DFT results

We ran hybrid DFT (HSE06) on Sc<sub>2</sub>MgCAs (P4/mmm) (in the MgSc<sub>2</sub>CSb lattice) and found that its electronic density of states near the Fermi level (within about 0.2 eV) is 0.334 states/eV per atom.

We ran SOGGA on intermetallic ZnRuGa (Pmmm) and found that its formation energy per atom is -0.13 eV/atom.

When Zr2CuGe (P4/mmm) is calculated with HSEsol, the atomic volume is 17.4 A^3/atom.

We ran PET-OMAD-S (machine-learned potential) on RhTeS<sub>2</sub> (C2/m) and found that its atomic volume is 20.7 A^3/atom.